Q: What does SOGGA11 give for tetragonal AlSc3Cu4Sr4N4 (I4mm, No. 107) (remark: doubtful: it includes the strain energy of another functional's geometry)?
A: The energy of mixing from SrCuAlN and SrCuScN in the P4/nmm structure is 5.631 meV/atom.

Q: What does BLYP give for orthorhombic AlScCu2Sr2N2 (Imma, No. 74) (remark: doubtful: it includes the strain energy of another functional's geometry)?
A: The energy of mixing from SrCuAlN and SrCuScN in the P4/nmm structure is 2.941 meV/atom.